First-principles data

Q: What does r²SCAN give for Ni₂Ir₄Ti₂B (space group #139)?
A: The lowest Γ-point phonon frequency excluding acoustic modes (imaginary reported as negative) is 74.56 1/cm.

Task: estimate the HSE06+D3 result for OsHBr₂Cl₄ (space group #12) (under biaxial strain of -2% in the (100) plane).
Answer: net spin moment 0.38 μB/atom

Task: estimate the GGA-PBEsol result for MgAg2MoSe4 (space group I-4) (remark: not the ground state).
Answer: single-crystal elastic constant C44 13.45 GPa, largest local spin magnetic moment μ_spin 1.270 μ_B, Poisson's ratio (Hill) 0.410, longitudinal wave speed c_L in a polycrystal 3.638 km s⁻¹, transverse elastic wave velocity in the polycrystal 1.419 km s⁻¹ and Debye temperature from elastic wave velocities 162.9 K

Q: What does r2SCAN+D3(BJ) give for Ge₆H₁₆O₄P₂ (space group #2)?
A: The calculated smallest direct gap is 3.524 eV.

Q: What does HSE give for GaInLa₄N₂ (space group #187) (cell parameters taken from Sc₄InGaN₂)?
A: The calculated band gap E_g is 0.00 eV.

Q: What does r²SCAN give for Al₃In₂P₅ (space group #160) (under biaxial strain of +0.75% in the (101̄0) plane)?
A: The effective mass of electrons is 0.36 m_0.

Q: What does HISS give for U2CoS5 (space group C2/c) (+1.5% biaxial strain in the (001) plane)?
A: The largest local spin magnetic moment μ_spin is 1.853 μ_B.

Task: estimate the HSE06+D3(BJ) result for TiSn₂Se₅S (space group #8).
Answer: calculated band gap E_g 0.55 eV